DFT results

- Sn diffusion along the coincidence interface of Rh(111) with O-terminated α-quartz SiO2(0001), matched at 13:4 surface cells, rotated by 13.9°, SiO2 strained by -1.5% and -1.5%: DFT (r2SCAN) (remark: this method missed its lab check; an idealized interface) migration energy of the Sn–vacancy pair on Rh sites along [-101] 2.27 eV, migration energy of the Sn–vacancy pair on Rh sites along [1-21] 2.27 eV